Computed values

formula, symmetry, system, functional, result
tetragonal ScZrTi2Sb2, #107, -, LDA (VWN), N(E) within ~0.2 eV of E_F 0.877 states/eV per atom
tetragonal Mo2WB2, #127, -, revTPSS, N(E) within ~0.2 eV of E_F 0.467 states/eV per atom
orthorhombic WCo2B4, #71, -, DFT-LDA, N(E) within ~0.2 eV of E_F 0.237 states/eV per atom
VIr2Zn, P4/mmm, at 4 GPa, HSE06 hybrid DFT, N(E) within ~0.2 eV of E_F 0.489 states/eV per atom; average v_F 6.126 10⁵ m/s
orthorhombic SrAuZn2Ga, #44, -, GGA-PBEsol, N(E) within ~0.2 eV of E_F 0.487 states/eV per atom; G_H 22.47 GPa; Hill-averaged Young's modulus 60.62 GPa; isotropically averaged Drude plasma energy 5.558 eV; direction-averaged ρλ 12.23 10⁻¹⁶ Ω m²; Poisson's ratio (Voigt–Reuss–Hill average) 0.349
rhombohedral LaAgGa2, #166, -, vdW-DF2, "N(E) within ~0.2 eV of E_F 0.547 states/eV per atom; average v_F 4.647 10⁵ m/s; isotropically averaged Drude plasma energy 3.818 eV; basal-plane Drude plasma energy ħω_p 3.899 eV; ħω_p,c 3.652 eV; direction-averaged ρλ 17.70 10⁻¹⁶ Ω m²"
orthorhombic LaRuNi, #74, -, HSE06 hybrid DFT, N(E) within ~0.2 eV of E_F 0.522 states/eV per atom
orthorhombic Hf2TiAlC4, #47, -, r2SCAN meta-GGA, N(E) within ~0.2 eV of E_F 0.327 states/eV per atom